Calculated properties

crystal & space group & system & method & result \\
\hline
NiCo₂Ga₃ & P4/mmm & - & r2SCAN meta-GGA & density of states within about 0.2 eV of the Fermi level 0.446 states/eV per atom; shear modulus (Hill average) 70.83 GPa; Young's modulus (Hill average) 189.2 GPa; elastic constant C11 282.3 GPa; elastic constant C12 126.2 GPa; elastic constant C13 176.5 GPa \\
SrCu₂GaSn & Imm2 & lattice fixed to that of SrAg₂GaSn & DFT (PBEsol) & density of states within about 0.2 eV of the Fermi level 0.536 states/eV per atom \\
NbNiSn & F4̄3m & pressurized to 4.5 GPa & r2SCAN meta-GGA & density of states within about 0.2 eV of the Fermi level 1.111 states/eV per atom; mean Fermi velocity 2.468 10⁵ m/s \\
V₂Sn & I4/mmm & ε_biax = +1% in the (100) plane & DFT (PBEsol) & density of states within about 0.2 eV of the Fermi level 0.662 states/eV per atom; mean Fermi velocity 3.298 10⁵ m/s; energy relative to the unstrained cell 2.290 meV/atom; mean in-plane stress, positive in tension 2.424 GPa \\
fcc Cu & - & - & HSEsol & density of states within about 0.2 eV of the Fermi level 0.224 states/eV per atom; mean Fermi velocity 14.50 10⁵ m/s \\
In₅PAs₂Sb₂ & C2/m & +2.25% shear, axes [001] and [010] & DFT-LDA & density of states within about 0.2 eV of the Fermi level 0.530 states/eV per atom \\
MgZrCo & Cmcm & pressurized to 6 GPa & r2SCAN meta-GGA & density of states within about 0.2 eV of the Fermi level 0.631 states/eV per atom \\
Mg₂PtAg & Pmmm & - & HISS & density of states within about 0.2 eV of the Fermi level 0.230 states/eV per atom; mean Fermi velocity 11.24 10⁵ m/s \\
Sr₂Pt₂GaGe & P4mm & - & optB86b-vdW & density of states within about 0.2 eV of the Fermi level 0.697 states/eV per atom \\
B2 VRu & Pm3̄m & ε_biax = -1% in the (111) plane & DFT (PBEsol) & density of states within about 0.2 eV of the Fermi level 1.560 states/eV per atom; mean Fermi velocity 3.097 10⁵ m/s; energy relative to the unstrained cell 3.466 meV/atom; mean in-plane stress, positive in tension -4.400 GPa \\
HfPd₃Zn₂ & P4/mmm & lattice fixed to that of NbPd₃Zn₂ & r²SCAN+D3(BJ) & density of states within about 0.2 eV of the Fermi level 0.361 states/eV per atom \\
CoB & P6₃/mmc & - & HSE12s & density of states within about 0.2 eV of the Fermi level 0.131 states/eV per atom \\
CrNi₂Ag & P4/mmm & pressurized to 2.5 GPa & HSE06 hybrid DFT & density of states within about 0.2 eV of the Fermi level 0.523 states/eV per atom; mean Fermi velocity 4.315 10⁵ m/s \\
Co₂NiSn₃ & C2/m & lattice fixed to that of Co₂NiAl₃ & DFT-LDA & density of states within about 0.2 eV of the Fermi level 0.566 states/eV per atom \\
NbSe & P6̄m2 & lattice fixed to that of NbS & OFR2 & density of states within about 0.2 eV of the Fermi level 0.541 states/eV per atom; mean Fermi velocity 5.814 10⁵ m/s \\
Ti4IrAg & P4/mmm & at 8 GPa & HSE06 hybrid DFT & density of states within about 0.2 eV of the Fermi level 0.344 states/eV per atom \\
Zr₄GaSnC₂ & P6̄m2 & - & MS-B86bl & density of states within about 0.2 eV of the Fermi level 0.293 states/eV per atom \\
Nb₂Si₃C₅ & R3m & - & HSE06 hybrid DFT & density of states within about 0.2 eV of the Fermi level 0.308 states/eV per atom \\
AuBe5-type ZrCu₅ & - & - & HSE06 hybrid DFT & density of states within about 0.2 eV of the Fermi level 0.431 states/eV per atom \\
IrCu₂Zn & I4/mmm & lattice fixed to that of IrRh₂Zn & LAK & density of states within about 0.2 eV of the Fermi level 0.583 states/eV per atom; mean Fermi velocity 4.189 10⁵ m/s \\
ZrInZn₂ & I4̄m2 & - & HSE06 hybrid DFT & density of states within about 0.2 eV of the Fermi level 0.618 states/eV per atom; mean Fermi velocity 5.237 10⁵ m/s; shear modulus (Hill average) 29.26 GPa; Young's modulus (Hill average) 78.89 GPa; elastic constant C11 129.7 GPa; elastic constant C12 74.40 GPa \\
Pt₅Mg & P4/mmm & - & HSE06 hybrid DFT & density of states within about 0.2 eV of the Fermi level 0.815 states/eV per atom; elastic constant C11 344.9 GPa; elastic constant C12 103.0 GPa; elastic constant C13 201.7 GPa; elastic constant C33 269.5 GPa; elastic constant C44 83.51 GPa \\
InGa₂Se₂ & Cm & lattice fixed to that of InGa₂Te₂ & r2SCAN meta-GGA & density of states within about 0.2 eV of the Fermi level 0.274 states/eV per atom \\
ScAgCuZn & F4̄3m & - & LAK & density of states within about 0.2 eV of the Fermi level 0.586 states/eV per atom; mean Fermi velocity 5.329 10⁵ m/s \\